Formula & System & Method & Remark & Initial-state Ga 1s binding-energy shift (relative to its element's mean in the defect-free film) [eV] & Initial-state Ga 1s binding-energy shift (relative to the same atom without the defect) [eV] \\
\hline
InGaZnO$_{4}$ in a low-density amorphous state at 5.53 g/cm³ & Ga atom (bonded to 4 O; 2.50 Å from the defect) at interstitial H (charge +1; as a hydroxyl; nearest metals Zn at 2.3 Å, Ga at 2.5 Å, In at 2.6 Å, Zn at 2.8 Å and In at 2.9 Å) & r2SCAN & not checked against measurements; a learned potential made the glass; without the cell's charged background, about 0.2 eV higher per unit of positive charge; with the core hole its sign may differ & -0.12 & 0.18 \\
amorphous Ga$_{2}$O$_{3}$ (a-Ga$_{2}$O$_{3}$) & Ga atom (bonded to 5 O; to 4 O without the defect; 3.63 Å from the defect) at an O vacancy (charge +2; the missing O was bonded to 3 Ga; nearest metals Ga at 2.4 Å, Ga at 2.5 Å, Ga at 2.6 Å, Ga at 3.5 Å and Ga at 3.5 Å) & r2SCAN & not checked against measurements; a learned potential made the glass; includes a lasting rearrangement of the glass; without the cell's charged background, about 0.2 eV higher per unit of positive charge; with the core hole its sign may differ & 0.19 & 0.00 \\